With PBEsol on HSE06 geometries, we obtain for the complex formed by an Al dopant on a Ga site and interstitial N in wurtzite GaN (charge 0, spin 1/2, about C1 symmetry, nucleus: Ga with 4 N at 1.91 to 1.95 Å, 5.38 Å from the atom with the most spin) (remark: the isotropic part lacks core polarization) a gallium-69 contact hyperfine constant of 12.3 MHz and an anisotropic part (A∥ − a_iso)/2 of the ⁶⁹Ga hyperfine interaction of 1.34 MHz.
With PBEsol on HSE06 geometries, we obtain for As on O's site in beta-Ga2O3 (space group C2/m) (charge 0, spin 1/2, on the O site with 3 Ga at a mean 1.91 Å, about Cs symmetry, nucleus: Ga with 3 O at 1.83 to 1.84 Å and 1 As at 2.26 Å, 2.26 Å from the atom with the most spin) (remark: this charge is never the stable one; the isotropic part lacks core polarization) a gallium-69 contact hyperfine constant of -48.1 MHz and an anisotropic part (A∥ − a_iso)/2 of the ⁶⁹Ga hyperfine interaction of 3.29 MHz.
With r2SCAN on HSE06 geometries, we obtain for the complex formed by a F dopant on an O site and F in an interstitial position in InGaZnO4 (space group P2/m, monoclinic) (Ga and Zn ordered in rows, charge +1, spin 1/2, on the O site with 2 Ga and 2 Zn at a mean 1.99 Å, about C1 symmetry, nucleus: Ga with 4 O at 1.81 to 1.86 Å, 1.81 Å from the atom with the most spin) (remark: the isotropic part lacks core polarization; in a test radical the isotropic part was over 25% off the all-electron value) a gallium-69 contact hyperfine constant of -59.3 MHz and an anisotropic part (A∥ − a_iso)/2 of the ⁶⁹Ga hyperfine interaction of -0.59 MHz.
With DD-PBE0 on HSE06 geometries, we obtain for an As vacancy in cubic GaAs (charge +2, spin 1/2, about C3v symmetry, nucleus: Ga with 4 As at 2.45 to 2.48 Å, 3.82 Å from the atom with the most spin, mean of 3 alike) (remark: this charge is never the stable one; the isotropic part lacks core polarization) a gallium-69 contact hyperfine constant of 16.8 MHz and an anisotropic part (A∥ − a_iso)/2 of the ⁶⁹Ga hyperfine interaction of 1.66 MHz.